Computed values

Compound & Symmetry & Case & Functional & Result \\
\hline
AuNa$_2$RbS$_2$ & C2/c & - & HSE & calculated least direct gap 3.60 eV; density 4.18 g/cm³ \\
GaHgZr & Cmmm & - & r²SCAN & shear modulus 48 GPa; Young's modulus 125 GPa \\
Rb$_8$O$_2$Br$_6$ & I4/mmm & start: HSE06 & G₀W₀@HSE06 & least direct gap by G0W0 from HSE06 4.73 eV; excess of the least direct gap over the band gap by G0W0 from HSE06 0.03 eV \\
SnCrTi & I4mm & - & r²SCAN & magnetic moment 0.55 μB per atom \\
BiRa$_4$AsO & I4mm & - & r²SCAN & formation energy -1.57 eV per atom \\
BaSmAuSe3 & Cmcm & - & GGA-PBE & volume 27.9 Å³ per atom \\
YKCs$_2$Cl$_6$ & Fm$\bar{3}$m & - & HSE & calculated band gap 6.44 eV \\
Fe5Ti3O12 & P1 & - & r2SCAN+U & volume 10.5 Å³ per atom \\
Mn$_5$Ge$_3$N & P6$_3$/mcm & - & r²SCAN & volume 13.3 Å³ per atom \\
AlMnB & Cmcm & - & r²SCAN & gain of a non-collinear order over the lowest collinear one 0.0 meV per magnetic atom; gain of a non-collinear order with the crystal held 0.0 meV per magnetic atom; gain of a non-coplanar order over the lowest flat or collinear one 0.0 meV per magnetic atom; gain of the lowest order found, collinear or not, over the try's own 0.0 meV per magnetic atom; net moment per magnetic atom with spins free to turn 0.00 μB; magnetisation with spins free to turn 0.00 T \\
Dy$_4$Li$_6$S$_9$ & R3m & - & r²SCAN & volume 19.9 Å³ per atom \\
V$_2$Sc$_3$F$_{15}$ & P2/m & - & r2SCAN+U & volume 16.2 Å³ per atom \\
ordered W$_{0.8}$Mo$_{0.2}$C & P$\bar{6}$m2 & compare: mixture & PBE against the same mixture & energy in PBE above the mixture of its competing phases 1 meV per atom \\
TaCsS$_3$ & P2$_1$2$_1$2$_1$ & - & GGA-PBEsol & density 5.01 g/cm³ \\
Cu$_3$Ca$_2$Ba$_2$TlO$_9$ (Tl-1223) & - & - & r²SCAN & magnetic moment 0.00 μB per atom \\
La$_2$O$_2$CN$_2$ & Fmmm & - & r2SCAN+rVV10 & density 5.25 g/cm³; energy above competing phases 69 meV/atom; cohesive energy 6.79 eV/atom \\
K2WCl6 & I4/mmm & - & r2SCAN+rVV10 & density 3.40 g/cm³; energy above competing phases -24 meV/atom; cohesive energy 3.70 eV/atom \\
Cu$_3$NaCs$_2$F$_{12}$ & C2 & - & r²SCAN & density 4.29 g/cm³; cohesive energy 3.58 eV/atom \\
Ta$_3$C$_2$ & R$\bar{3}$m & - & r2SCAN+rVV10 & formation energy -0.73 eV per atom \\
CsBaSbP6 & P21/m & no spin & r2SCAN+rVV10 & formation energy -0.52 eV per atom \\
double perovskite MgLaNaTeO$_6$ & - & - & HSE & calculated band gap 4.72 eV \\
BaSrMg7Pt & P4mm & - & r²SCAN & magnetic moment 0.00 μB per atom \\
CoNi4Si & Amm2 & - & r²SCAN & largest atomic moment 1.69 μB; magnetisation 0.58 T; size of the spin polarisation at Fermi level 46 %; lead of parallel spins over the best other order 22.7 meV per magnetic atom \\
P2Se2S & Cmc21 & - & vdW-DF3-opt2 & calculated excess of a free layer's least direct gap over its band gap 0.22 eV; depth of a free layer's highest filled level below the vacuum's 5.86 eV; step in the vacuum level across a free layer 0.34 eV; calculated excess of a free layer's band gap over the crystal's 1.11 eV; net moment of a free layer 0 μB per nm² \\
Lu$_2$CsS$_2$I$_3$ & C2/m & - & GGA-PBE & density 5.13 g/cm³; energy above competing phases 39 meV/atom; cohesive energy 4.07 eV/atom \\
Li2HgSnSe4 & I-42m & - & r2SCAN+rVV10 & magnetic moment 0.00 μB per atom \\
ScBC$_3$ & Pbam & - & GGA-PBE & volume 8.9 Å³ per atom \\
MoGd$_2$O$_6$ & P$\bar{1}$ & - & GGA-PBE & formation energy -2.89 eV per atom \\
RbLi2As & Pmmn & - & r²SCAN & density 2.89 g/cm³; energy above competing phases -24 meV/atom; cohesive energy 2.40 eV/atom \\
PtKO$_2$ & P2/m & species: H2O & r2SCAN+rVV10 & energy given off on taking up H2O 1.24 eV per molecule; mass that the first step takes up as H2O 8.1 % \\
SnSc$_3$B$_4$ & R$\bar{3}$m & nonmagnetic calculation & GGA-PBE & formation energy -0.75 eV per atom \\
Ag$_2$K$_2$GeS$_4$ & Fddd & - & GGA-PBE & density 3.49 g/cm³; energy above competing phases -16 meV/atom; cohesive energy 3.21 eV/atom \\